Computed values

Q: What does r²SCAN+rVV10 shifted to the HSE06 gap give for CaAtCl in C2/m?
A: The refractive index at long wavelengths is 1.92, the electronic permittivity is 3.67, the refractive index at 589 nm is 1.97, the birefringence at long wavelengths is 0.025, the birefringence at 589 nm is 0.031 and the Abbe number is 23.

Task: estimate the r²SCAN shifted to the HSE06 gap result for Na3AlV2O8 in P-3m1.
Answer: refractive index at long wavelengths 1.89, electronic permittivity 3.58, refractive index at 589 nm 1.94, birefringence at long wavelengths 0.102, birefringence at 589 nm 0.107 and Abbe number 26